First-principles data

* BeHg₂Te₃ [#36], p-type carriers: r2SCAN with spin–orbit coupling (remark: The undoped crystal's own electrons and holes change the coefficient by 10 μV/K or more up to 10¹⁸ per cm³ at 900 K, and the second set's often at heavier doping and lower temperature too. Those values hang on the gap, and on giving electrons and holes the same relaxation time. r2SCAN usually makes a gap too narrow. HSE06 gives these bands a gap of 0.93 eV) thermoelectric power at room temperature and a carrier density of 1e+18 cm⁻³ 350 μV K⁻¹, thermoelectric power at room temperature and a carrier density of 1e+19 cm⁻³ 181 μV K⁻¹, thermoelectric power at room temperature and a carrier density of 1e+20 cm⁻³ 87 μV K⁻¹, thermoelectric power at room temperature and a carrier density of 1e+21 cm⁻³ 23 μV K⁻¹